Calculated properties

AlSi3C3N (Pmm2), wavelength: 355, thickness: 2000, diameter: 80, bias: 5, gap: HSE06, bands: semilocal by a photodiode's simulation (drift-diffusion, with HSE06's gap and AMSET on r2SCAN's bands) → photodiode 3 dB bandwidth 11.11 GHz, quantum efficiency under 355 nm illumination 84 %, efficiency-bandwidth product 9.31 GHz, saturation current density J_sat 1241.1 A/cm²
Be2SeS (Pmn21), wavelength: 248, thickness: 2000, diameter: 50, bias: 3, gap: HSE06, bands: semilocal by a photodiode's simulation (drift-diffusion, with HSE06's gap and AMSET on r2SCAN's bands) → photodiode 3 dB bandwidth 16.95 GHz, quantum efficiency under 248 nm illumination 72 %, efficiency-bandwidth product 12.16 GHz, saturation current density J_sat 1529.0 A/cm²
Te3Se (P3_121), wavelength: 940, thickness: 600, diameter: 5, bias: 1.2, gap: HSE06, bands: hse06 by a photodiode's simulation (drift-diffusion, with HSE06's gap and carriers and r2SCAN+rVV10's spectrum) → photodiode 3 dB bandwidth 62.04 GHz, quantum efficiency under 940 nm illumination 100 %, efficiency-bandwidth product 62.03 GHz, saturation current density J_sat 19598.1 A/cm²
ZnGaAlGeAs4 (I-4), wavelength: 630, thickness: 500, diameter: 5, bias: 0, gap: HSE06, bands: semilocal by a photodiode's simulation (drift-diffusion, with HSE06's gap and AMSET on r2SCAN's bands) → photodiode 3 dB bandwidth 74.38 GHz, quantum efficiency under 630 nm illumination 95 %, efficiency-bandwidth product 70.32 GHz, saturation current density J_sat 12775.0 A/cm²
HgGeSe3 (P222_1), wavelength: 980, thickness: 1500, diameter: 20, bias: 2, gap: HSE06, bands: hse06, shift: -0.5 by a photodiode's simulation (drift-diffusion from r2SCAN+rVV10 and HSE06, with an input set by hand) (remark: with an input set by hand) → photodiode 3 dB bandwidth 4.41 GHz, quantum efficiency under 980 nm illumination 100 %, efficiency-bandwidth product 4.40 GHz, saturation current density J_sat 437.4 A/cm²
KZnAlAs2 (P3m1), wavelength: 630, thickness: 600, diameter: 10, bias: 0.5, gap: HSE06, bands: semilocal by a photodiode's simulation (drift-diffusion, with HSE06's gap and AMSET on r2SCAN's bands) → photodiode 3 dB bandwidth 21.57 GHz, quantum efficiency under 630 nm illumination 64 %, efficiency-bandwidth product 13.70 GHz, saturation current density J_sat 3969.4 A/cm²
La2Pd2O5 (P4_2/m) by a photodiode's simulation (drift-diffusion, with HSE06's gap and AMSET on r2SCAN's bands) → photodiode 3 dB bandwidth 0.70 GHz, efficiency-bandwidth product 0.70 GHz, saturation current density J_sat 81.8 A/cm², quantum efficiency under 248 nm illumination 100 %
Y16O21N2 (P1), wavelength: 266, thickness: 1000, diameter: 30, bias: 2, gap: HSE06, bands: semilocal by a photodiode's simulation (drift-diffusion, with HSE06's gap and AMSET on r2SCAN's bands) → photodiode 3 dB bandwidth 4.16 GHz, quantum efficiency under 266 nm illumination 98 %, efficiency-bandwidth product 4.08 GHz, saturation current density J_sat 1006.9 A/cm²
Zn6Ge5SiAs12 (I-4), wavelength: 630, thickness: 500, diameter: 5, bias: 0, gap: HSE06, bands: semilocal by a photodiode's simulation (drift-diffusion, with HSE06's gap and AMSET on r2SCAN's bands) → photodiode 3 dB bandwidth 152.94 GHz, quantum efficiency under 630 nm illumination 95 %, efficiency-bandwidth product 144.86 GHz, saturation current density J_sat 28993.8 A/cm²
Li3Ag3PbBr8 (R3m), wavelength: 266, thickness: 1200, diameter: 40, bias: 3, gap: HSE06, bands: semilocal by a photodiode's simulation (drift-diffusion, with HSE06's gap and AMSET on r2SCAN's bands) → photodiode 3 dB bandwidth 3.17 GHz, quantum efficiency under 266 nm illumination 100 %, efficiency-bandwidth product 3.17 GHz, saturation current density J_sat 501.1 A/cm²
Ca4MgS5 (I4/m), wavelength: 248, thickness: 2000, diameter: 50, bias: 3, gap: HSE06, bands: semilocal by a photodiode's simulation (drift-diffusion, with HSE06's gap and AMSET on r2SCAN's bands) → photodiode 3 dB bandwidth 1.68 GHz, quantum efficiency under 248 nm illumination 100 %, efficiency-bandwidth product 1.68 GHz, saturation current density J_sat 224.0 A/cm²
Tl2SeS (Fmmm) by a photodiode's simulation (drift-diffusion, with HSE06's gap and carriers and r2SCAN+rVV10's spectrum) → photodiode 3 dB bandwidth 2.18 GHz, efficiency-bandwidth product 1.59 GHz, saturation current density J_sat 871.3 A/cm², quantum efficiency under 850 nm illumination 73 %
LiSnS (C2/m), wavelength: 980, thickness: 1500, diameter: 20, bias: 2, gap: HSE06, bands: hse06 by a photodiode's simulation (drift-diffusion, with HSE06's gap and carriers and r2SCAN's spectrum) → photodiode 3 dB bandwidth 11.69 GHz, quantum efficiency under 980 nm illumination 100 %, efficiency-bandwidth product 11.69 GHz, saturation current density J_sat 690.7 A/cm²
KZnGaAs2 (Pnma), wavelength: 850, thickness: 1500, diameter: 30, bias: 3, gap: HSE06, bands: hse06 by a photodiode's simulation (drift-diffusion, with HSE06's gap and carriers and r2SCAN's spectrum) → photodiode 3 dB bandwidth 8.64 GHz, quantum efficiency under 850 nm illumination 98 %, efficiency-bandwidth product 8.48 GHz, saturation current density J_sat 996.8 A/cm²
MgGa2SnAs4 (I-4), wavelength: 670, thickness: 2500, diameter: 30, bias: 5, gap: HSE06, bands: semilocal by a photodiode's simulation (drift-diffusion, with HSE06's gap and AMSET on r2SCAN's bands) → photodiode 3 dB bandwidth 33.41 GHz, quantum efficiency under 670 nm illumination 100 %, efficiency-bandwidth product 33.41 GHz, saturation current density J_sat 3106.9 A/cm²
hafnium oxysulfide (Pnma), wavelength: 355, thickness: 2000, diameter: 80, bias: 5, gap: HSE06, bands: semilocal by a photodiode's simulation (drift-diffusion, with HSE06's gap and AMSET on r2SCAN's bands) → photodiode 3 dB bandwidth 2.79 GHz, quantum efficiency under 355 nm illumination 67 %, efficiency-bandwidth product 1.88 GHz, saturation current density J_sat 707.4 A/cm²